| formula | system | functional | remark | result |
|---|---|---|---|---|
| non-crystalline WO3 | reaction W-O + NH3 → W-NH2 + H-O of one molecule with one W-O bond, typical W–O bond (1.69 Å) whose attacked W has 6 O neighbours and whose leaving O has 1 W neighbours | r2SCAN+rVV10 | barely checked against measurements; a learned potential made the glass; its cells are open ones, with large voids; probably about 0.2 eV too low, to judge by coupled cluster on molecules; the search is unsure in glasses with a metal; the attacked bond doesn't fully break | transition-state energy (relative to the free gas and the empty glass) 0.87 eV |
| non-crystalline GeSe2 | reaction Se-Se + HBr → Se-Br + H-Se of one molecule with one Se-Se bond, average of 3 typical bonds | rev-vdW-DF2 on r2SCAN+rVV10 geometries | barely checked against measurements; a learned potential made the glass; probably about 0.2 eV too low, to judge by coupled cluster on molecules; many such bonds gave no path; at some sites the attacked bond doesn't fully break; at some sites it includes a lasting rearrangement of the glass | transition-state energy (relative to the free gas and the empty glass) 0.83 eV |
| HfO2(-111) (monoclinic phase, bare surface) | ligand transfer O* + BBr3 → O-BBr2* + Br*, which hands Br to a top Hf atom (originally bonded to 6 O), 1.31 nm² surface cell | r2SCAN+rVV10 | not checked against measurements; a higher saddle may lie on the way; the saddle covers only a later part of the step | transition-state energy (relative to the separated reactants) -2.92 eV |
| amorphous Zr2Al2O7 | reaction Zr-O + NH3 → Zr-NH2 + H-O of one molecule with one Zr-O bond, mean over 3 typical bonds | r2SCAN+rVV10 | barely checked against measurements; a learned potential made the glass; probably about 0.2 eV too low, to judge by coupled cluster on molecules; the search is unsure in glasses with a metal; at some sites the attacked bond doesn't fully break; at some sites it includes a lasting rearrangement of the glass | transition-state energy (relative to the free gas and the empty glass) 3.49 eV |
| a-SiOCN (11 at.% H, Si40O40N18C10H14 supercell) | reaction Si-O + CH3OH → Si-OCH3 + H-O of one molecule with one Si-O bond, one bond chosen as representative, 1.62 Å long, coordination 2 O + 2 N at the attacked Si and 2 Si at the leaving O, angle at that O 130° | r2SCAN on r2SCAN+rVV10 geometries | barely checked against measurements; the glass is a bond-switching model; probably about 0.2 eV too low, to judge by coupled cluster on molecules | transition-state energy (relative to the free gas and the empty glass) 2.85 eV; activation barrier (from the molecule's lowest state beside the bond) 2.69 eV |
| fluorosilicate glass (SiOF) with 7% F (modelled as Si36F8O68) | reaction Si-O + HBr → Si-Br + H-O of one molecule with one Si-O bond, at one 1.63 Å bond picked for a low product, with the attacked Si bonded to 4 O, and the leaving O to 2 Si at an angle of 128° to the bond | PBE0-D3(BJ) on r2SCAN+rVV10 geometries | barely checked against measurements; the glass is a bond-switching model; probably about 0.2 eV too low, to judge by coupled cluster on molecules; the highest of 2 saddles | transition-state energy (relative to the free gas and the empty glass) 2.40 eV; activation barrier (from the molecule's lowest state beside the bond) 2.22 eV |
| non-crystalline La2Si2O7 | reaction Si-O + H2 → Si-H + H-O of one molecule with one Si-O bond, for cleavage of one typical Si–O bond of length 1.61 Å, Si center bound to 4 O, departing O bound to 1 Si and 2 La, angles at O of 95° and 139° to the bond | rev-vdW-DF2 on r2SCAN+rVV10 geometries | barely checked against measurements; a learned potential made the glass; other bonds change too; probably about 0.2 eV too low, to judge by coupled cluster on molecules; the search is unsure in glasses with a metal; the attacked bond doesn't fully break | transition-state energy (relative to the free gas and the empty glass) 2.56 eV |
| amorphous As2Se3 | reaction As-Se + H2 → As-H + H-Se of one molecule with one As-Se bond, at one 2.44 Å bond picked for a low transition state, with the attacked As bonded to 3 Se, and the leaving Se to 2 As at an angle of 84° to the bond | r2SCAN+rVV10 | barely checked against measurements; a learned potential made the glass; other bonds change too; probably about 0.2 eV too low, to judge by coupled cluster on molecules | transition-state energy (relative to the free gas and the empty glass) 1.10 eV; activation barrier (from the molecule's lowest state beside the bond) 0.87 eV |
| non-crystalline Si2N2O | reaction Si-N + CH3OH → Si-OCH3 + H-N of one molecule with one Si-N bond, lowest of all such bonds tested | rev-vdW-DF2 on r2SCAN+rVV10 geometries | barely checked against measurements; a learned potential made the glass; probably about 0.2 eV too low, to judge by coupled cluster on molecules; the attacked bond doesn't fully break | transition-state energy (relative to the free gas and the empty glass) 0.96 eV |
| amorphous Al3O3N | reaction Al-N + NH3 → Al-NH2 + H-N of one molecule with one Al-N bond, at one 2.04 Å bond picked for a low transition state, with the attacked Al bonded to 1 O and 3 N, and the leaving N to 4 Al at angles of 107°, 110° and 112° to the bond | PBE0-D3(BJ) on r2SCAN+rVV10 geometries | barely checked against measurements; a learned potential made the glass; other bonds change too; probably about 0.2 eV too low, to judge by coupled cluster on molecules; the search is unsure in glasses with a metal | transition-state energy (relative to the free gas and the empty glass) 0.95 eV |
| amorphous silicon nitride with excess silicon and 13 at.% incorporated H (SiN:H, simulated as Si52N56H16) | reaction Si-Si + NH3 → Si-NH2 + H-Si of one molecule with one Si-Si bond, at one 2.37 Å bond picked as typical, with the attacked Si bonded to 2 N and 2 Si, and the leaving Si to 1 H, 2 N and 1 Si at angles of 100°, 114° and 119° to the bond | rev-vdW-DF2 on r2SCAN+rVV10 geometries | barely checked against measurements; the glass is a bond-switching model; other bonds change too; probably about 0.2 eV too low, to judge by coupled cluster on molecules; the highest of 2 saddles; a higher saddle may lie on the way | transition-state energy (relative to the free gas and the empty glass) 2.84 eV; activation barrier (from the molecule's lowest state beside the bond) 3.40 eV |
| hydrogenated amorphous silicon carbide (SiC:H) with 42% H (modelled as Si40C44H60) | reaction Si-Si + CH3OH → Si-OCH3 + H-Si of one molecule with one Si-Si bond, at one 2.39 Å bond picked for a low transition state, with the attacked Si bonded to 2 C and 2 Si, and the leaving Si to 1 H, 2 C and 1 Si at angles of 98°, 116° and 116° to the bond | r2SCAN on r2SCAN+rVV10 geometries | barely checked against measurements; the glass is a bond-switching model; probably about 0.2 eV too low, to judge by coupled cluster on molecules | transition-state energy (relative to the free gas and the empty glass) 2.11 eV; activation barrier (from the molecule's lowest state beside the bond) 1.55 eV |
| non-crystalline GeSe | reaction Ge-Ge + H2O → Ge-OH + H-Ge of one molecule with one Ge-Ge bond, one 2.59 Å Ge–Ge bond selected for low transition-state and low product energies, attacked Ge with 2 Se and 1 Ge neighbours, leaving Ge with 3 Se and 1 Ge neighbours at 107°, 116° and 122° to the bond | PBE0-D3(BJ) on r2SCAN+rVV10 geometries | barely checked against measurements; a learned potential made the glass; probably about 0.2 eV too low, to judge by coupled cluster on molecules; the highest of 2 saddles | transition-state energy (relative to the free gas and the empty glass) 0.45 eV; activation barrier (from the molecule's lowest state beside the bond) 0.48 eV |
| organosilicate glass (SiCOH) with CH2 as a quarter of its bridges (modelled as Si32C16O48H32) | reaction Si-O + H2S → Si-SH + H-O of one molecule with one Si-O bond, lowest found in a search over such bonds | r2SCAN+rVV10 | barely checked against measurements; the glass is a bond-switching model; probably about 0.2 eV too low, to judge by coupled cluster on molecules | transition-state energy (relative to the free gas and the empty glass) 1.43 eV |
| borophosphosilicate glass with three B and two P to 14 Si (modelled as Si28B6P4O75) | reaction Si-O + HBr → Si-Br + H-O of one molecule with one Si-O bond, at one 1.63 Å bond picked as typical, with the attacked Si bonded to 4 O, and the leaving O to 2 Si at an angle of 141° to the bond | PBE0-D3(BJ) on r2SCAN+rVV10 geometries | barely checked against measurements; the glass is a bond-switching model; probably about 0.2 eV too low, to judge by coupled cluster on molecules | transition-state energy (relative to the free gas and the empty glass) 1.80 eV; activation barrier (from the molecule's lowest state beside the bond) 1.86 eV |
| standard-density a-SiO2 network prepared by the bond-switch technique | reaction Si-O + H2 → Si-H + H-O of one molecule with one Si-O bond, for one representative 1.62 Å Si–O bond, attacked Si coordinated by 4 O, leaving O by 2 Si, Si–O–Si angle 127° | PBE0-D3(BJ) on r2SCAN+rVV10 geometries | barely checked against measurements; the glass is a bond-switching model; probably about 0.2 eV too low, to judge by coupled cluster on molecules | transition-state energy (relative to the free gas and the empty glass) 2.63 eV; activation barrier (from the molecule's lowest state beside the bond) 2.67 eV |
| non-crystalline Al2SiO5 | reaction Si-O + H2 → Si-H + H-O of one molecule with one Si-O bond, for cleavage of one typical Si–O bond of length 1.64 Å, Si center bound to 4 O, departing O bound to 1 Si and 2 Al, angles at O of 128° and 132° to the bond | rev-vdW-DF2 on r2SCAN+rVV10 geometries | barely checked against measurements; a learned potential made the glass; other bonds change too; probably about 0.2 eV too low, to judge by coupled cluster on molecules; the search is unsure in glasses with a metal | transition-state energy (relative to the free gas and the empty glass) 2.70 eV; activation barrier (from the molecule's lowest state beside the bond) 2.59 eV |
| non-crystalline Zn2SiO4 | reaction Zn-O + HF → Zn-F + H-O of one molecule with one Zn-O bond, one typical site: 2.05 Å bond, attacked Zn with 4 O neighbors, leaving O with 1 Si and 2 Zn neighbors, angles to the bond 104° and 116° | r2SCAN+rVV10 | barely checked against measurements; a learned potential made the glass; other bonds change too; probably about 0.2 eV too low, to judge by coupled cluster on molecules; the search is unsure in glasses with a metal | transition-state energy (relative to the free gas and the empty glass) 0.76 eV; activation barrier (from the molecule's lowest state beside the bond) 1.12 eV |
| porous organosilica glass (SiCOH) with Me/Si = 2/3 (simulation cell: Si27C18O45H54) | reaction Si-CH3 + HBr → Si-Br + CH4 of one molecule with one Si-CH3 bond, at a typical Si–C linkage of 1.84 Å, target Si bonded to 3 O and 1 C, leaving C to 3 H and 1 Si, with Si–C–X angles of 110°, 111° and 111° | r2SCAN+rVV10 | barely checked against measurements; the glass is a bond-switching model; probably about 0.2 eV too low, to judge by coupled cluster on molecules | transition-state energy (relative to the free gas and the empty glass) 1.47 eV; activation barrier (from the molecule's lowest state beside the bond) 1.86 eV |
| non-crystalline InGaZnO4 | reaction Zn-O + CH3OH → Zn-OCH3 + H-O of one molecule with one Zn-O bond, for one 1.99 Å bond taken as typical, with O (coordinated to 3 Zn and 1 Ga, at 101°, 105° and 132° to the bond) displaced from the attacked Zn (5-fold coordinated by O) | r2SCAN+rVV10 | barely checked against measurements; a learned potential made the glass; other bonds change too; probably about 0.2 eV too low, to judge by coupled cluster on molecules; the search is unsure in glasses with a metal; a higher saddle may lie on the way | transition-state energy (relative to the free gas and the empty glass) 3.62 eV; activation barrier (from the molecule's lowest state beside the bond) 0.32 eV |
| non-crystalline Y2Si2O7 | reaction Y-O + NH3 → Y-NH2 + H-O of one molecule with one Y-O bond, for cleavage of one typical Y–O bond of length 2.3 Å, Y center bound to 7 O, departing O bound to 1 Si and 3 Y, angles at O of 98°, 105° and 129° to the bond | rev-vdW-DF2 on r2SCAN+rVV10 geometries | barely checked against measurements; a learned potential made the glass; other bonds change too; probably about 0.2 eV too low, to judge by coupled cluster on molecules; the search is unsure in glasses with a metal; the attacked bond doesn't fully break | transition-state energy (relative to the free gas and the empty glass) 2.49 eV; activation barrier (from the molecule's lowest state beside the bond) 2.46 eV |
| non-crystalline LaAlO3 | reaction Al-O + CH3OH → Al-OCH3 + H-O of one molecule with one Al-O bond, at one 1.78 Å bond picked for a low transition state and for a low product, with the attacked Al bonded to 4 O, and the leaving O to 3 Al and 1 La at angles of 91°, 92° and 175° to the bond | r2SCAN+rVV10 | barely checked against measurements; a learned potential made the glass; other bonds change too; probably about 0.2 eV too low, to judge by coupled cluster on molecules; the search is unsure in glasses with a metal; the attacked bond doesn't fully break | transition-state energy (relative to the free gas and the empty glass) 0.46 eV; activation barrier (from the molecule's lowest state beside the bond) 0.41 eV |
| Si(111) with one H on each top Si atom | etch step (*Si)GeBr3 + Br(g) → *Si• + GeBr4(g) (Br• breaking the last Ge-Si back bond, from the Ge side), 1.15 nm² surface cell | HSE06-D3(BJ)//r2SCAN+rVV10 | this method missed its lab check on barriers; a barrierless path may exist; its electronic state is in doubt; semilocal DFT tends to lower or remove radicals' barriers; without the halogen atom's spin-orbit coupling | transition-state energy (relative to the separated reactants) 0.37 eV |
| non-crystalline Hf2Si2O5N2 | reaction Si-N + H2 → Si-H + H-N of one molecule with one Si-N bond, at one 1.74 Å bond picked as typical, with the attacked Si bonded to 1 O and 3 N, and the leaving N to 2 Si and 1 Hf at angles of 91° and 138° to the bond | r2SCAN+rVV10 | barely checked against measurements; a learned potential made the glass; other bonds change too; probably about 0.2 eV too low, to judge by coupled cluster on molecules; the search is unsure in glasses with a metal; the attacked bond doesn't fully break | transition-state energy (relative to the free gas and the empty glass) 2.61 eV; activation barrier (from the molecule's lowest state beside the bond) 2.84 eV |
| non-crystalline SrTiO3 | reaction Sr-O + H2 → Sr-H + H-O of one molecule with one Sr-O bond, for cleavage of one typical Sr–O bond of length 2.36 Å, Sr center bound to 8 O, departing O bound to 1 Ti and 3 Sr, angles at O of 102°, 110° and 118° to the bond | PBE0-D3(BJ) on r2SCAN+rVV10 geometries | barely checked against measurements; a learned potential made the glass; other bonds change too; probably about 0.2 eV too low, to judge by coupled cluster on molecules; the search is unsure in glasses with a metal; reducing the cations instead may be far more favourable; the attacked bond doesn't fully break | transition-state energy (relative to the free gas and the empty glass) 1.53 eV |
| non-crystalline GeS2 | reaction Ge-S + H2S → Ge-SH + H-S of one molecule with one Ge-S bond, one site chosen for a low-lying TS, d(Ge–S) = 2.14 Å, ∠Ge–S–Ge = 100°, 3 S on the attacked Ge, 2 Ge on the leaving S | rev-vdW-DF2 on r2SCAN+rVV10 geometries | barely checked against measurements; a learned potential made the glass; probably about 0.2 eV too low, to judge by coupled cluster on molecules; the attacked bond doesn't fully break | transition-state energy (relative to the free gas and the empty glass) -0.21 eV; activation barrier (from the molecule's lowest state beside the bond) 0.80 eV |
| non-crystalline CaMgSi2O6 | reaction Mg-O + NH3 → Mg-NH2 + H-O of one molecule with one Mg-O bond, one 1.99-Å bond chosen as typical, the Mg under attack bonded to 5 O, the departing O to 1 Si, 1 Mg and 1 Ca at 101° and 114° to that bond | r2SCAN+rVV10 | barely checked against measurements; a learned potential made the glass; other bonds change too; probably about 0.2 eV too low, to judge by coupled cluster on molecules; the search is unsure in glasses with a metal; the product is barely a minimum | transition-state energy (relative to the free gas and the empty glass) 1.84 eV |
| non-crystalline TiSi2O6 | reaction Si-O + NH3 → Si-NH2 + H-O of one molecule with one Si-O bond, at one 1.61 Å bond selected for low product energy, attacked Si coordinated by 4 O, leaving O by 1 Si and 1 Ti, Si–O–Ti angle 159° | r2SCAN on r2SCAN+rVV10 geometries | barely checked against measurements; a learned potential made the glass; other bonds change too; probably about 0.2 eV too low, to judge by coupled cluster on molecules; the search is unsure in glasses with a metal; the highest of 3 saddles; includes a lasting rearrangement of the glass | transition-state energy (relative to the free gas and the empty glass) 0.29 eV |
| amorphous silicon oxycarbide with 9% C and no H (modelled as Si42C10O64) | reaction Si-C + HCl → Si-Cl + H-C of one molecule with one Si-C bond, at one 1.97 Å bond picked for a low transition state, with the attacked Si bonded to 2 O and 2 C, and the leaving C to 4 Si at angles of 84°, 104° and 129° to the bond | r2SCAN+rVV10 | barely checked against measurements; the glass is a bond-switching model; probably about 0.2 eV too low, to judge by coupled cluster on molecules | transition-state energy (relative to the free gas and the empty glass) 1.11 eV; activation barrier (from the molecule's lowest state beside the bond) 1.45 eV |
| amorphous MgSiO3 | reaction Si-O + H2 → Si-H + H-O of one molecule with one Si-O bond, at one 1.62 Å bond picked for a low product, with the attacked Si bonded to 4 O, and the leaving O to 1 Si and 2 Mg at angles of 91° and 170° to the bond | r2SCAN on r2SCAN+rVV10 geometries | barely checked against measurements; a learned potential made the glass; other bonds change too; probably about 0.2 eV too low, to judge by coupled cluster on molecules; the search is unsure in glasses with a metal | transition-state energy (relative to the free gas and the empty glass) 2.67 eV |
| hydrogenated amorphous silicon, with 10% H (modelled as H12Si108) | reaction Si-H + CH3OH → Si-OCH3 + H2 of one molecule with one Si-H bond, at one 1.5 Å bond picked as typical, with the attacked Si bonded to H at 1.50, Si at 2.38, Si at 2.39 and Si at 2.41 Å, and the leaving H to 1 Si | rev-vdW-DF2 on r2SCAN+rVV10 geometries | barely checked against measurements; a learned potential made the glass; some cells of the glass have a lower form; probably about 0.2 eV too low, to judge by coupled cluster on molecules | transition-state energy (relative to the free gas and the empty glass) 2.25 eV |
| amorphous SiO2 with one OH group to six Si (modelled as Si36O75H6) | reaction Si-O + CH3OH → Si-OCH3 + H-O of one molecule with one Si-O bond, at one 1.63 Å bond picked for a low transition state, with the attacked Si bonded to 4 O, and the leaving O to 2 Si at an angle of 138° to the bond | rev-vdW-DF2 on r2SCAN+rVV10 geometries | barely checked against measurements; the glass is a bond-switching model; probably about 0.2 eV too low, to judge by coupled cluster on molecules | transition-state energy (relative to the free gas and the empty glass) 0.21 eV; activation barrier (from the molecule's lowest state beside the bond) 0.73 eV |